DFT results

[WC] TiFeO3 (R3c, no. 161) (remark: doubtful: it includes the strain energy of another functional's geometry): heat of formation = -2.25 eV atom⁻¹; vs observed: TiFeO3 (ilmenite, R-3): formation enthalpy = -288.5 kcal/mol
[DFT (PBE)] Au4Cu2Pd3In3 (P3m1, no. 156): mass density = 10.93 g/cm^3, average nearest-neighbor distance = 2.607 angstrom, lattice constant a = 4.164 angstrom, unit cell dimension c = 15.96 angstrom, average distance from the In site to the atoms in its nearest-neighbour shell = 2.769 angstrom
[DFT-LDA] In4TeSeS2 (Pm, no. 6), -2.25% biaxial strain in the (001) plane (remark: doubtful: the gap is so narrow that the bands may be crossed or inverted): theoretical electronic band gap = 0.02 eV
[DFT (PBEsol)] FePtNi6 (P4/mmm, no. 123), +3% uniaxial strain along [100], other dimensions held: theoretical electronic band gap = 0.00 eV
[DFT (PBE)] TiSi2O6 (C2, no. 5), +0.75% biaxial strain in the (001) plane: theoretical E_g (direct) = 4.168 eV
[Stillinger-Weber (force field)] ordered Hg0.5Zn0.5S (P3m1, no. 156), -1% biaxial strain in the (10-10) plane: wavenumber of the lowest-lying optical phonon at the Brillouin zone centre (negative if imaginary) = 79.72 cm^-1
[vdW-DF-C09] AlB3N4 (Pmm2, no. 25), at 3 GPa: theoretical electronic band gap = 2.20 eV
[DFT (PBEsol)] EuAgBi (P63/mmc, no. 194), +3% biaxial strain in the (0001) plane, other dimensions held: average nearest-neighbor distance = 3.088 angstrom, distance from bismuth to the closest atom in its first coordination shell = 2.891 angstrom, largest Bi–ligand distance in the first coordination shell = 2.891 angstrom